First-principles data

Within PBEsol, CsN3 in P4/mmm, no. 123 is found to have a static ε_r of 6.6.
CdSnSSe in Pmm2, no. 25 was studied in PBE (remark: doubtful), where its static ε_r equals 15.0.
Within PBEsol, ZnMgO2 in R3m, no. 160 (+2.4% biaxial strain in the (0001) plane) is found to have a static ε_r of 8.2.
AlGa4As5 in I-4 was studied in PBEsol (remark: doubtful), where its static ε_r equals 15.4.
Zn4TeSe3 in P-43m, no. 215 (at 4 GPa) was studied in PBE (remark: doubtful), where its static ε_r equals 10.4.
wurtzite LiCl was studied in PBE, where its static ε_r equals 4.8. When LiCl (NaCl type, Fm-3m) is measured, the static permittivity is 11.05.
Al2AsSb in P-4m2, no. 115 was studied in LDA (remark: doubtful), where its static ε_r equals 13.1.
Within PBEsol, hexagonal GaInO3 is found to have a static ε_r of 12.6.
BiNaS2 in R-3m, no. 166 (at 1.5 GPa) was studied in PBEsol, where its static ε_r equals 35.0.
Al2GaPAs2 in I-4m2, no. 119 (+3% biaxial strain in the (001) plane) was studied in PBE (remark: doubtful), where its static ε_r equals 13.2.
GeS2 in P4_2/nmc, no. 137 (-4.5% biaxial strain in the (001) plane) was studied in PBE+D3(BJ), where its static ε_r equals 9.2.
Within PBEsol, Zn2CaP2 in P-3m1, no. 164 (-3% uniaxial strain along [0001]) (remark: doubtful) is found to have a static ε_r of 18.4.
WCu2S4 in P-42m, no. 111 (-3% biaxial strain in the (001) plane) was studied in PBE+D3(BJ), where its static ε_r equals 7.1.
HgNa4As2 in R-3m, no. 166 (on the lattice of Na4HgP2) was studied in PBEsol (remark: doubtful), where its static ε_r equals 10.0.
Within PBEsol, elpasolite YLiCs2Cl6 is found to have a static ε_r of 9.9.
B8 MgTe was studied in PBEsol, where its static ε_r equals 18.9. In experiments on MgTe (β, wurtzite, P63mc), the static permittivity is 6.1.
Mg3PAs in Pmm2, no. 25 (+2% biaxial strain in the (001) plane) was studied in PBEsol (remark: doubtful), where its static ε_r equals 13.9.
rock-salt RbCl in Fm-3m was studied in PBE, where its static ε_r equals 5.7. Measurements on it find a static permittivity of 4.9 (single crystal, 293 K, at 1 kHz).
Y2GaN3 in P3m1, no. 156 was studied in PBEsol, where its static ε_r equals 14.0.
Al2GaAs3 in Imm2, no. 44 (at 3 GPa) was studied in PBEsol, where its static ε_r equals 12.2.
Within PBE+D3(BJ), SrHBr in P4/nmm, no. 129 is found to have a static ε_r of 9.3.
Within PBEsol, Ba2H3NO6 in P-62m, no. 189 (+3.6% biaxial strain in the (0001) plane) is found to have a static ε_r of 12.6.
Within PBEsol, MgSiAs2 in Pna21 is found to have a static ε_r of 12.4.
CSi5N8 in F-43m, no. 216 was studied in PBEsol, where its static ε_r equals 16.9.
AlBN2 in P3m1, no. 156 (at 8 GPa) was studied in PBEsol, where its static ε_r equals 9.9.
WSSe in Pm, no. 6 (-3.6% biaxial strain in the (001) plane) was studied in PBE+D3(BJ) (remark: doubtful), where its static ε_r equals 12.7.
Al2AsP in R3m, no. 160 was studied in PBEsol, where its static ε_r equals 11.0.
Within PBE, Cs2IBr in R-3m, no. 166 is found to have a static ε_r of 6.1.
Within PBE, Mg2ZnO3 in Immm is found to have a static ε_r of 15.1.
Within PBE, rutile HfO2 in P42/mnm (at 3 GPa) is found to have a static ε_r of 26.7. As measured, HfO2 (phase not stated) at ambient pressure has a static permittivity of 25 (298 K).
zinc-blende AlP in F-43m was studied in PBE, where its static ε_r equals 10.4. In the lab, it shows a static permittivity of 9.8 (300 K).
antifluorite K2O in Fm-3m, no. 225 (-1.6% uniaxial strain along [111]) was studied in PBEsol, where its static ε_r equals 8.6. Experiment gives unstrained K2O (Fm-3m) a static permittivity of 16 (at 450 MHz).